Simulation summary

LAK gives intermetallic MgYCoCu₃ (R3m) (remark: doubtful: it includes the strain energy of another functional's geometry) an energy of mixing from MgYCu4 and MgYCo4 in the F-43m structure of 137.5 meV/atom.